DFT results

| compound | case | theory | remark | result |
|---|---|---|---|---|
| reaction Si(CH3)2(N(C(CH3)(NCH3))(CH3))* → Me-amd* + Si(CH3)2* on Ni(111) | Me-amd: N,N'-dimethylacetamidinate | harmonic transition-state theory on r2SCAN+rVV10//rev-vdW-DF2 | the same calculation in rev-vdW-DF2 missed its lab check on barriers | 200 °C forward rate constant, log10(k/s⁻¹) 9.5; 300 °C forward rate constant, log10(k/s⁻¹) 10.2; 400 °C forward rate constant, log10(k/s⁻¹) 10.7; base-10 logarithm of the per-site reverse rate constant in s⁻¹ at 300 °C and unit coverages 7.7 |
| a-InGaZnO (In:Ga:Zn = 1:3:2) | O atom (bonded to 1 In, 1 Ga and 1 Zn; 3.12 Å from the defect) at an O vacancy (charge +2; the missing O was bonded to 2 In, 1 Ga and 1 Zn; nearest metals Ga at 2.1 Å, In at 2.3 Å, Zn at 2.5 Å, In at 2.7 Å and Ga at 3.6 Å) | LAK on r2SCAN geometries | such values missed their lab check; a learned potential made the glass; includes a lasting rearrangement of the glass | ¹⁷O NMR quadrupolar coupling parameter C_Q 4.63 MHz |